First-principles data

formula  space group  theory  remark  energy relative to the composition-weighted average of AlBNAs and GaBNAs in their P-6m2 forms [meV/atom]
AlGa3B4N4As4  P-6m2  MACE-MPA-0+D3(BJ) (machine-learned potential)  doubtful: the cell and its end members may not have kept one structure  7.217